First-principles data

We ran GGA-PBEsol on MoZnN2 (space group P63/mmc, No. 194) (remark: doubtful: the gap is so narrow that the bands may be inverted) and found that its CBM effective mass is 0.50 m_0.

We ran r2SCAN+SOC on Ag2KCs3SbAs (space group Pm, No. 6) and found that its E_f is -0.49 eV per atom.

When lacunar spinel GaMo4S8 (space group F-43m, No. 216) is calculated with r²SCAN (remark: doubtful: the cells may differ in a second way, such as a distortion that only some of them made, so their differences needn't come from the stated change), the near-Fermi-level density of states (DOS, window half-width ≈ 0.4 eV) is 0.439 states/eV per atom.

When a bismuth-on-selenium substitution in HgCu2GeS2Se2 (space group C2, No. 5) (1 of 8 replaced) is calculated with r²SCAN, the ΔE_sub is 1.60 eV.

We ran TPSS on a neutral gold monovacancy (next to 2 Au and 6 Sn) in Sn3InAu2 (space group P-6m2, No. 187) (36-atom supercell, elemental reference states) (remark: doubtful: it includes the strain energy of another functional's geometry) and found that its ΔE_f is 0.49 eV.

When La4H8BrCl3 (space group Pm, No. 6) is calculated with HSE06+D3, the ρ_calc is 4.383 g/cm³, the average nearest-neighbor distance ⟨d_NN⟩ is 2.484 angstrom, the length of lattice vector a is 6.916 angstrom, the lattice parameter b is 3.994 angstrom, the lattice parameter c is 10.54 angstrom and the β angle of the conventional unit cell is 102.6 degrees.

When Cr6MgP4 (space group P-6m2, No. 187) is calculated with r²SCAN, the near-Fermi-level density of states (DOS, window half-width ≈ 0.4 eV) is 0.675 states/eV per atom, the spin polarisation near the Fermi level is 16.30 % and the maximum local spin moment is 1.463 Bohr magnetons.

When the (100) surface of LaPd2GaGe (space group P4/nmm) (6.5 Å film) is calculated with r²SCAN, the E_surf is 1.22 J/m^2.